First-principles data

scalar-relativistic PBE0 gives a pair of neutral Ga and I atoms in vacuum (lowest electronic state found, relative to the separated-atom limit) (remark: not checked against measurements) an interatomic potential energy U(r) at r = 2.2 Å of -2.833 eV.

scalar-relativistic r2SCAN predicts that an isolated pair of neutral Li and Ba atoms (lowest electronic state found, relative to the separate atoms) (remark: not checked against measurements) has an interatomic potential energy U(r) at r = 0.8 Å of 98.26 eV, an interatomic potential energy U(r) at r = 0.9 Å of 66.68 eV, an interatomic potential energy U(r) at r = 1 Å of 46.68 eV, an interatomic potential energy U(r) at r = 1.1 Å of 33.17 eV, an interatomic potential energy U(r) at r = 1.2 Å of 23.60 eV and an interatomic potential energy U(r) at r = 1.3 Å of 16.72 eV.

scalar-relativistic r2SCAN gives a pair of neutral Ne and Ga atoms in vacuum (lowest electronic state found, relative to the separated-atom limit) (remark: not checked against measurements) an interatomic potential energy U(r) at r = 0.45 Å of 842.1 eV, an interatomic potential energy U(r) at r = 0.5 Å of 617.9 eV, an interatomic potential energy U(r) at r = 0.6 Å of 354.5 eV, an interatomic potential energy U(r) at r = 0.7 Å of 217.4 eV, an interatomic potential energy U(r) at r = 0.8 Å of 134.3 eV and an interatomic potential energy U(r) at r = 0.9 Å of 80.88 eV.

scalar-relativistic LDA predicts that a pair of neutral Sc and Nb atoms in vacuum (lowest electronic state found, relative to the separated-atom limit) (remark: not checked against measurements) has an interatomic potential energy U(r) at r = 0.6 Å of 853.2 eV, an interatomic potential energy U(r) at r = 0.7 Å of 511.1 eV, an interatomic potential energy U(r) at r = 0.8 Å of 303.5 eV, an interatomic potential energy U(r) at r = 0.9 Å of 181.7 eV, an interatomic potential energy U(r) at r = 1 Å of 112.8 eV and an interatomic potential energy U(r) at r = 1.1 Å of 69.71 eV.

scalar-relativistic LDA predicts that a pair of neutral Zr and Cs atoms in vacuum (lowest electronic state found, relative to the separated-atom limit) (remark: not checked against measurements) has an interatomic potential energy U(r) at r = 0.8 Å of 631.4 eV, an interatomic potential energy U(r) at r = 0.9 Å of 406.4 eV, an interatomic potential energy U(r) at r = 1 Å of 271.8 eV, an interatomic potential energy U(r) at r = 1.1 Å of 185.0 eV, an interatomic potential energy U(r) at r = 1.2 Å of 126.9 eV and an interatomic potential energy U(r) at r = 1.3 Å of 88.15 eV.

scalar-relativistic LDA predicts that a pair of neutral Te and Cs atoms in vacuum (lowest electronic state found, relative to the separated-atom limit) (remark: not checked against measurements) has an interatomic potential energy U(r) at r = 0.8 Å of 793.4 eV, an interatomic potential energy U(r) at r = 0.9 Å of 510.3 eV, an interatomic potential energy U(r) at r = 1 Å of 332.6 eV, an interatomic potential energy U(r) at r = 1.1 Å of 223.4 eV, an interatomic potential energy U(r) at r = 1.2 Å of 153.8 eV and an interatomic potential energy U(r) at r = 1.3 Å of 107.7 eV.

scalar-relativistic PBE0 predicts that an isolated pair of neutral Mg and Sc atoms (lowest electronic state found, relative to the separate atoms) (remark: not checked against measurements) has an interatomic potential energy U(r) at r = 1 Å of 71.25 eV, an interatomic potential energy U(r) at r = 1.1 Å of 48.38 eV, an interatomic potential energy U(r) at r = 1.2 Å of 32.60 eV, an interatomic potential energy U(r) at r = 1.3 Å of 22.34 eV, an interatomic potential energy U(r) at r = 1.4 Å of 15.71 eV and an interatomic potential energy U(r) at r = 1.5 Å of 11.35 eV.

scalar-relativistic CCSD(T) predicts that a pair of neutral I and Xe atoms in vacuum (lowest electronic state found, relative to the separated-atom limit) (remark: not checked against measurements) has an interatomic potential energy U(r) at r = 2.4 Å of 3.240 eV, an interatomic potential energy U(r) at r = 2.6 Å of 1.605 eV, an interatomic potential energy U(r) at r = 2.8 Å of 0.765 eV, an interatomic potential energy U(r) at r = 3 Å of 0.344 eV, an interatomic potential energy U(r) at r = 3.25 Å of 0.106 eV and an interatomic potential energy U(r) at r = 3.5 Å of 0.013 eV.